Simulation summary

Compound	Space group	Case	experiment	Method	Formation energy from the elements [eV atom⁻¹]
half-Heusler NbCoSn	-	-	-	r²SCAN	-0.30
cubic double perovskite strontium aluminum tantalate	-	-	-	r²SCAN	-3.38
SnW2O8	P2/c	-	-	HSE	-1.92
MnNi5	C2/m	-	-	r²SCAN	-0.09
RbSrNb2O6	P4/mmm	-	-	r2SCAN+rVV10	-3.01
Mg2Cu3Ge	P6_3/mmc	-	-	r²SCAN	-0.21
SrZn2Sb2	P-3m1	-	-	r2SCAN+rVV10	-0.59
Ba3GeO4	Pmn2_1	-	-	HSE	-2.28
AgCrF4	P2_1/c	-	-	r²SCAN	-2.47
Lu3SeS2	P-3m1	-	-	r²SCAN	-1.97
Y2Ir2Ge	C2/c	-	-	r²SCAN	-0.95
Ca3YPd4	P4/mmm	-	-	r²SCAN	-0.74
defect chalcopyrite zinc aluminum telluride	-	-	-	r²SCAN	-0.58
YbF2	P42/mnm	no spin	YbF2 (Fm-3m): formation enthalpy -4.09 eV/atom (298 K)	r²SCAN	-3.92
TiMoS3	P2_1/m	-	-	r²SCAN	-1.23
ScVB4	P6/mmm	-	-	r²SCAN	-0.89
AgIn2SbTe2	I-4m2	-	-	r²SCAN	-0.32
As2TeSe2	C2/m	-	-	rev-vdW-DF2	-0.09
Cu4Zn3Ga	P4/mmm	-	-	r²SCAN	-0.10
Ca3Zn4Ge4	Immm	-	-	r²SCAN	-0.50
sudburyite (palladium monoantimonide)	P6_3/mmc	-	-	GGA-PBEsol	-0.46
LiMn3O6	C2/m	-	-	r²SCAN	-2.06
Cr2F5	C2/c	-	-	r2SCAN+U	-2.89
Sr2CuO3 (distrontium copper trioxide)	Immm	-	-	r2SCAN+U	-2.38
A-type lanthanum sesquioxide	-	-	formation enthalpy -428.7 kcal/mol (hexagonal, 298.15 K)	r²SCAN	-3.68
Ag2B2Te3Se	C2	-	-	r²SCAN	0.08
YTiNi	P4/nmm	-	-	GGA-PBEsol	-0.32
Rh4Zn3Sn	P4/mmm	-	-	r²SCAN	-0.53
Zr3O3N2	Cmcm	-	-	r²SCAN	-2.90
Te2SeO7	Pmn21	-	-	HSEsol	-0.87
NaLiSe	Pnma	-	-	r2SCAN+rVV10	-1.36
La3HfO	Pm-3m	-	-	r2SCAN+rVV10	-1.12